Formula & Space group & Theory & Result \\
\hline
orthorhombic Sc$_3$PdO & No. 63 & r2SCAN & Sc–O nearest-neighbor distance 2.22 Å; Sc–Pd nearest-neighbor distance 2.74 Å \\
orthorhombic Cu$_6$AgGa$_6$ & No. 71 & r2SCAN & plasma frequency ω$_p$ 5.07 eV; √⟨v_F²⟩ 6.87 ×10⁵ m/s; bulk resistivity × electron mean free path 14.3 ×10⁻¹⁶ Ω m²; smallest principal plasma frequency 4.62 eV; maximum plasma frequency 5.56 eV; best-axis ρλ 12.9 ×10⁻¹⁶ Ω m² \\